Computed values

VP2O7 [P-1] was studied in r2SCAN+U (remark: the magnetic order is undecided), where its largest atomic magnetic moment equals 0.80 Bohr magnetons, its saturation magnetization equals 0.08 T and its energy advantage of parallel spin alignment over the best alternative arrangement equals 0.0 meV per magnetic atom.